DFT results

product complex (PC) for ZrF₃I + HI → ZrF₂I₂ + HF (protolysis, gas phase), S = 0 by PBE0-D3(BJ)//ωB97X-D3(BJ) (remark: not checked against measurements) -> enthalpy at 298 K relative to the separated reactants 1.4 kJ/mol
alpha-alumina in R3̄c, no. 167, Cl(O)-Zr(Al) associate, +1 charge state, S = 1/2, symmetry close to C1 by PBEsol on HSE06 geometries -> net spin on all the Al atoms 0.05 electrons, net spin on all the Cl atoms 0.06 electrons, net spin on all the O atoms 0.26 electrons, net spin on all the Zr atoms 0.64 electrons
amorphous In-Zn oxide (In:Zn = 2:1), O atom (neighbours Zn at 1.93 Å (which has 4 O), Zn at 2.02 Å (4 O), Zn at 2.06 Å (4 O), In at 2.14 Å (5 O)), defect-free, quenched sample 8, 1 eV broadening, energy scale calibrated to ZnO's measured peak by r2SCAN with half a core hole (remark: not checked against measurements; a learned potential made the glass) -> peak cross-section of the O K-edge absorption (1st of 3 peaks) 1.17 Mb, peak cross-section of the O K-edge absorption (2nd of 3 peaks) 1.21 Mb, peak cross-section of the O K-edge absorption (3rd of 3 peaks) 0.47 Mb
*CH₃ decomposition to *CH₂ + *H over Rh(211) already covered by 7.5 CH₃/nm², slab area 1.07 × 10⁻¹⁴ cm² per cell by r2SCAN+rVV10//rev-vdW-DF2 (remark: the same calculation in rev-vdW-DF2 missed its lab check on clean surfaces' barriers; an adsorbed state may be short-lived; the layer rearranges into a higher form than its reference, and a lower one may exist; the slab's lower magnetic state isn't used) -> reverse activation barrier from the separately adsorbed products 0.59 eV
OH-terminated amorphous InGaZnO₄ (6.9 OH nm⁻²), band of the bend of OH bonded to two Zn (mixed with the twist of SiH2 bonded to two O; one mode per cell) at the reacting site after the step O-H* + O-SiH2(NHtBu)* → (O)2SiH2* + tBuNH2 (earlier: SiH2(NHtBu)2 binds at O-H and loses NHtBu as tBuNH2), computational cell 1.2 nm² in area by r2SCAN+rVV10 (remark: such values missed their lab check in r2SCAN+rVV10; one small patch, and a learned potential made the glass; the product may have lower forms) -> harmonic wavenumber 762 cm-1
(CH₃)₃CNH₂ on the TMM-covered Ru(0001) surface (2.9 TMM nm⁻²), 1.02 nm² cell, tmm: trimethylenemethane by RPBE//rev-vdW-DF2 (remark: the same calculation in rev-vdW-DF2 missed its lab check on clean surfaces; it binds differently on the clean surface) -> change in adsorption energy from the clean surface (positive if weaker) 0.44 eV
aluminum nitride (AlN), Alᵢ, defect charge 0, Cs point symmetry by HSE06 at r2SCAN's lattice -> bond length Al-N (the shortest at the defect, 72-site cell, one k-point) 1.852 Å
reaction Co(acac)2(g) + 2 SiH2Cl2(g) → CoSi2(s) + 2 CH3CCH(g) + 2 HCHO(g) + 2 CO(g) + H2(g) + 4 HCl(g), acac: acetylacetonate by ωB97M(2) with measured sublimation enthalpies and rev-vdW-DF2's formation energy of the solid (remark: the same calculation in ωB97M-V missed its lab check) -> reaction enthalpy at 298 K 8.70 eV